Calculated properties

r²SCAN predicts that ReCoNi2 in Pmmn has an E_f of 0.1 eV/atom.

r²SCAN gives LuYAl2O6 in Pmn21 an E_f of -3.6 eV/atom.

r²SCAN gives TlHfF5 in Cmcm an E_f of -3.4 eV/atom.

r2SCAN+rVV10 predicts that low quartz (SiO2) has an E_f of -3.1 eV/atom. As measured, it has a formation enthalpy of -910.9 kJ/mol (low quartz (α-quartz), 298 K).

r²SCAN gives Co6Ga2Se7S2 in P31m an E_f of -0.5 eV/atom.

r²SCAN gives Rb3AlO3 in C2/m an E_f of -2.1 eV/atom.

r2SCAN+U gives Ba2Co2O5 in Cc an E_f of -2.1 eV/atom.

r²SCAN gives ScZnSi in Pnma an E_f of -0.6 eV/atom.

r2SCAN+rVV10 predicts that Na2Ba3C6S4 in R-3m has an E_f of -1.2 eV/atom.

r²SCAN gives CoNiP4 in P21/c an E_f of -0.4 eV/atom.

r²SCAN predicts that Rb3Bi in P63/m has an E_f of -0.4 eV/atom.

HSEsol gives Be4TeSe3 in Pmn21 an E_f of -0.8 eV/atom.

r²SCAN gives Ta5NiP2 in Ima2 an E_f of -0.7 eV/atom.

PBE gives ArC6 in Im-3m an E_f of 1.2 eV/atom.

r2SCAN+U gives Cs2MoTcCl9 in R3m an E_f of -1.5 eV/atom.

r²SCAN predicts that RbNaLi3Br5 in P21 has an E_f of -1.8 eV/atom.